Computed values

Q: What does HSE06 on r2SCAN geometries give for an O atom (bonded to 2 In, 1 Ga and 1 Zn; 3.17 Å from the defect) at an O vacancy holding one H (charge -1; as H on metal; the missing O was bonded to 2 In and 1 Zn; nearest metals In at 2.0 Å, In at 2.1 Å, Zn at 2.4 Å, Ga at 2.8 Å and Ga at 2.9 Å) in amorphous InGaZnO4 (remark: such values missed their lab check; a learned potential made the glass; metals trap two of the electrons, and in HSE06 such forms are almost never as stable as charge +1)?
A: The ¹⁷O quadrupolar coupling constant C_Q is -2.80 MHz.